| Formula | Case | Functional | Surface energy [J/m²] |
|---|---|---|---|
| tetragonal germanium oxide | (101) surface, t_film = 4.8 Å | rigid-ion Morse (force field) | 2.00 |